Simulation summary

Within HSE06 hybrid DFT, a (110)-oriented surface of B1 PbSe (4.4 Å slab) is found to have an EA of 3.0 eV. Experimentally, PbSe (Fm-3m) has an electron affinity of 4.2 eV.
Within DFT (PBE), InCu2Sb in P-6m2 is found to have an average volume per atom of 19 Å^3/atom.
Within DFT (PBEsol), the (110) surface of Fe2RuPb in Fm-3m (6.5 Å film) is found to have an electronic density of states near the Fermi level (within about 0.2 eV) of 1.104 states/eV per atom, a spin polarization around the Fermi energy of -40.32 % and a largest local magnetic moment (spin contribution) of 2.843 μ_B.
Within PBE0@PBE, a (11-20)-oriented surface of ordered In0.5Al0.5Sb in P3m1, trigonal (4.5 Å slab) is found to have an EA of 3.2 eV.
Al at the Cd position (Al_Cd) (next to 1 S and 3 Se) in ordered Cd0.5Zn0.5S0.5Se0.5 in P3m1, trigonal (1 in every 8 substituted) was studied in MACE-MPA-0 (machine-learned potential), where its substitution energy equals -0.6 eV.
A (11-20)-oriented surface of GaAl2As3 in P3m1, trigonal (4.0 Å slab) was studied in DFT (PBEsol), where its E_surf equals 0.6 J/m².
A (10-10)-oriented surface of 2H-Si0.5Ge0.5 (10.2-Å-thick slab passivated with hydrogen) was studied in DFT (PBEsol), where its IP equals 4.4 eV.
Within PET-MAD-S 1.6 (machine-learned potential), PdTaNbS6 in Cm, monoclinic (remark: doubtful: it includes the strain energy of another functional's geometry) is found to have a formation energy of -1.0 eV per atom.
Within SevenNet-0 (machine-learned potential), Hg at the Ag position (Hg_Ag) in AgCd2CCl in Pm, monoclinic (1 in every 6 substituted) (remark: doubtful) is found to have a substitution energy of -0.1 eV.
Within PBE+D3(BJ), AuCuO4F2 in C2, monoclinic is found to have a calculated minimum direct band gap of 0.829 eV.
Within DFT (PBEsol), AgTeSe2 in I4/mmm, tetragonal is found to have an average volume per atom of 22 Å^3/atom.
Within DFT-LDA, N substituting for O (next to 2 Mg and 2 Ti) in MgZrTiO5 in Amm2 (5% N) is found to have a total spin magnetic moment of the cell of 1 μ_B and a largest local magnetic moment (spin contribution) of 0.787 μ_B.
Within DFT (PBEsol), a (110)-oriented surface of ordered Si1.5Ge0.5C in C2221, orthorhombic (4.5 Å slab) is found to have an E_surf of 1.3 J/m².
A neutral missing Y atom (v_Y) in YAlO3 in Imma, orthorhombic (40-atom cell, chemical potentials of the pure elements) was studied in DFT (PBEsol), where its formation enthalpy equals 12.9 eV.
The (010) surface of Ca2PbO4 in Pbam (9.7 Å film) was studied in DFT (PBE), where its calculated minimum direct band gap equals 1.884 eV.
TiIrSi2 in P21/m, monoclinic was studied in DFT (PBEsol), where its electronic density of states near the Fermi level (within about 0.4 eV) equals 0.547 states/eV per atom.